With DD-PBE0 on HSE06 geometries, we obtain for an yttrium–aluminum defect pair (Y_Hf–Al_Zr) in HfZrO4 (Pc, No. 7) (polar orthorhombic phase, Hf and Zr in alternate (001) planes, charge -1, spin 1/2, about C1 symmetry, nucleus: Zr with 7 O at 2.03 to 2.31 Å, 4.67 Å from the atom with the most spin) (remark: this charge is never the stable one; the isotropic part is numerically unsure by about 3 MHz; the isotropic part lacks core polarization) a ⁹¹Zr Fermi contact term A_iso of -2.83 MHz.
Calculations on a C atom (in C2H5; bonded to 2 H and C, and to Ti of the surface) of the adsorbed product of the step GaEt3 → GaEt2* + Et* on TiN(100) (clean surface) (0.86 nm⁻² coverage) with r2SCAN+rVV10 (remark: the product may have lower forms) yield a minimum C–H bond length of 1.09 Å, a longest C-H bond distance of 1.10 Å, a d_C-C of 1.52 Å, a d(C–Ti_surf) of 2.20 Å and a vertical offset Δz from the highest non-H atom of the pre-adsorption surface of 2.2 Å.
Calculations on P adatoms on Al/Cu-terminated η2-CuAl(001), axes b < c < a (supercell area of 1.23 nm²) with RPBE//rev-vdW-DF2 (remark: not checked against measurements; the surface itself rearranges; lies above a mixture of thinner and denser layers in rev-vdW-DF2; may be far too high, as forms that rebuild the surface were set aside) yield an average formation energy per adsorbate with respect to PH3 and H2 gases, 12.2 adsorbates/nm² of -0.11 eV.
With ωB97M-V/SMD//B3LYP-D4, we obtain for the second transition state in the aqueous cleavage of the Si-H bond of SiH(NH2)2-H (a cluster model of hydrogen-rich nitride or polysilazane) by HF (3 further explicit waters, etchant at 1 mol/L, associative path; at this point: Si-O forms and 2 H transfers) a Si-H Wiberg bond order (bond to the leaving group) of 0.87, an IAO charge on the central Si atom of 1.31 e, an IAO-derived partial atomic charge on the H being displaced of -0.21 e and a WBI(Si–O, forming) of 0.10.
Calculations on Be_Si at the C core of the 90° Shockley partial dislocation in cubic SiC (F-43m, No. 216) (Burgers vector 1/6⟨112⟩, line along ⟨110⟩, glide plane (111), core structure: glide set, with the double-period reconstruction, one defect per 12.3 Å of line) with dielectric-dependent r2SCAN hybrid on r2SCAN geometries (remark: the same calculation in r2SCAN missed its lab check in Si) yield a defect–dislocation binding energy at midgap EF, q = 0 at the core and q = -1 in the bulk, positive for attraction of 1.13 eV.
With r2SCAN+rVV10, we obtain for a gain peak (mostly the C-H stretch of CH3 bonded to C; the lower in wavenumber of 2 such) in the infrared difference spectrum (after less before, reacting groups only, field normal to the surface, 20 cm-1 line width) of the step Cu(acac)2 → Cu(acac)* + acac* on pristine Ru(0001) (1.0 nm² surface cell) (remark: such values missed their lab check in r2SCAN+rVV10; the product may have lower forms) a harmonic vibrational frequency of 2688 cm-1.
With rev-vdW-DF2, we obtain for the band of the O-H stretch of hydrogen-bonded OH bonded to Si (one mode per cell) at the reacting site before the step O-MoOCl3* + NH3 → O-MoOCl2(NH2)* + HCl (earlier: MoOCl4 binds at O-H and loses Cl as HCl) on α-cristobalite SiO2(101) with a single-silanol density of 4.9 nm⁻² (1.6 nm² surface cell) (remark: such values missed their lab check in r2SCAN+rVV10) a harmonic vibrational frequency of 3521 cm-1.
With HSE06 ΔSCF on r2SCAN geometries, we obtain for a silicon dopant on a phosphorus site (Si_P) in cubic GaP (charge -1, atom: Si with 4 Ga at 2.35 Å, part of the defect) (remark: such values missed their lab check; one k-point can split like atoms by about 0.3 eV; the frozen core may make Si's shifts 10 to 20% too large) a Si 2p XPS chemical shift vs. Si on the Ga site (q = +1) of -3.62 eV.